{"compound": "O6 Sn1 Sr4", "space_group": "R-3c", "method": "optPBE-vdW", "remark": "doubtful", "m_h* (harmonic average over directions) [m0]": 4.382}
{"compound": "Cr1 S2", "space_group": "R3m", "method": "rMGGAC", "m_h* (harmonic average over directions) [m0]": 1.525}
{"compound": "Al1 As1 B2 P2", "space_group": "I-4m2", "method": "r2SCAN", "m_h* (harmonic average over directions) [m0]": 0.286}
{"compound": "Al2 Cu2 S1 Te3", "space_group": "C2", "method": "HSE06", "m_h* (harmonic average over directions) [m0]": 0.344}
{"compound": "In2 S1 Te1", "space_group": "R3m", "method": "r²SCAN+SOC", "remark": "doubtful", "m_h* (harmonic average over directions) [m0]": 0.526}
{"compound": "Cs2AuH5", "space_group": "I4mm", "method": "r2SCAN", "m_h* (harmonic average over directions) [m0]": 1.468}
{"compound": "Cd2 Mg1 S2 Te1", "space_group": "P3m1", "method": "r²SCAN+D4+SOC", "m_h* (harmonic average over directions) [m0]": 0.254}
{"compound": "YTaN2O", "space_group": "Pmc21", "method": "r2SCAN", "m_h* (harmonic average over directions) [m0]": 0.910}
{"compound": "In1 Sb1 Sn2 Te5", "space_group": "P2_1", "system": "freestanding sheet, number of layers: 2", "method": "rVV10", "remark": "doubtful: differences from other cells or methods may come from unequal k-meshes, smearings or other settings", "m_h* (harmonic average over directions) [m0]": 0.180}
{"compound": "Pb1 S1 Se1 Sn1", "space_group": "Cm", "method": "PBEsol", "m_h* (harmonic average over directions) [m0]": 0.189, "arithmetic mean of the Voigt and Reuss shear moduli [GPa]": 18.53, "E_Hill [GPa]": 47.26, "ν_VRH": 0.275, "polycrystalline longitudinal sound velocity [km s⁻¹]": 2.903}
{"compound": "Ge10 Pb1 S2 Se10 Sn1", "space_group": "Cm", "method": "r2SCAN", "m_h* (harmonic average over directions) [m0]": 0.288, "ΔE_mix vs. Pm SnGe5SSe5 and Pm PbGe5SSe5 [meV per atom]": 0.073}
{"compound": "Cd1 Cs1 Cu1 Se2", "space_group": "Cmme", "method": "r2SCAN", "m_h* (harmonic average over directions) [m0]": 1.227, "arithmetic mean of the Voigt and Reuss shear moduli [GPa]": 9.27, "E_Hill [GPa]": 24.15, "ν_VRH": 0.302, "polycrystalline longitudinal sound velocity [km s⁻¹]": 2.518, "isotropic aggregate V_S [km s⁻¹]": 1.341}
{"compound": "Hf1 S3 Se3 Zr2", "space_group": "R3", "method": "r²SCAN+rVV10", "m_h* (harmonic average over directions) [m0]": 0.325}
{"compound": "Ba1 O9 Pb1 Sr2 Zr2", "space_group": "P3m1", "method": "mBEEF", "m_h* (harmonic average over directions) [m0]": 1.369}
{"compound": "Br3 Pb1 Tl1", "space_group": "Cmcm", "method": "LDA", "m_h* (harmonic average over directions) [m0]": 0.760}
{"compound": "Ga2 Se3 Te1 Zn1", "space_group": "C2", "method": "SCAN", "m_h* (harmonic average over directions) [m0]": 0.318}